Simulation summary

Crystal	Symmetry	Method	Remark	Result
ScFe2Si2	Pbcm, No. 57	DFT (r2SCAN)	-	modulus of elasticity in shear 114 GPa; Young modulus 272 GPa
tetragonal BaTiO3(110) on ScAlN2(110) [wurtzite (10-10)]	-	r²SCAN+rVV10	-	interfacial work of separation 1.54 J/m2; minimum atom–atom distance between film and substrate 1.84 Å; interfacial dipole -0.699 eV
GaAs/In0.75Al0.25As0.0625P0.9375 heterojunction on a (001) GaAs substrate	-	HSE06 + SOC	-	CBM of the second layer relative to the first layer 0.169 eV; VBM of the first layer relative to the second layer 0.450 eV; calculated band gap Eg of the first layer 1.30 eV; calculated band gap Eg of the second layer 1.92 eV
Cr2AlC(0001) on a hexagonal CdSe(10-10) substrate	-	r²SCAN+rVV10 with HSE06 band edges	this method failed a lab check: a barrier's change between two metals on one substrate	n-type Schottky barrier 0.268 eV; p-type Schottky barrier 1.19 eV
MoP(10-10) on Nb2AlC(0001)	-	r²SCAN+rVV10	-	interfacial work of separation 4.82 J/m2; minimum atom–atom distance between film and substrate 2.39 Å; contact potential 0.611 eV
Sr on InAlAs2(110)	-	r²SCAN with HSE06 band edges	this method failed a lab check: a barrier's change between two contacts on one III–V crystal; this method failed a lab check: a barrier's change between two nitrides or other such compounds on Si or Ge	n-type Schottky barrier 0.180 eV; p-type Schottky barrier 1.18 eV
Ag(100) on BaHBr(001)	-	r²SCAN+rVV10	this method failed a lab check: work of separation	interfacial work of separation 0.446 J/m2
Ba0.5Pb0.5SnO3/SrSnO3 heterojunction on a (001) BaTiO3 substrate	-	a dielectric-dependent hybrid + SOC	this method failed a lab check: barrier for electrons	CBM of the second layer relative to the first layer 0.501 eV
P63/mmc Zr(0001) on I4/mcm RbN3(112)	-	r²SCAN+rVV10 with HSE06 band edges	this method failed a lab check: a barrier's change between two metals on one substrate	n-type Schottky barrier 1.45 eV; p-type Schottky barrier 4.11 eV
Te(10-10)/InP(100) junction	-	r²SCAN+rVV10 with HSE06 band edges	-	VBM of the film relative to the substrate 1.29 eV; CBM of the film relative to the substrate 0.318 eV
CdTe(110)/Ag2BaSnS4(001) junction	-	r²SCAN+rVV10 with HSE06 band edges	-	VBM of the film relative to the substrate -0.380 eV; CBM of the film relative to the substrate -0.410 eV
SiGe(110) on cubic LaAlO3(110)	-	r²SCAN+rVV10	-	interfacial work of separation 1.94 J/m2; minimum atom–atom distance between film and substrate 1.75 Å; interfacial dipole 2.50 eV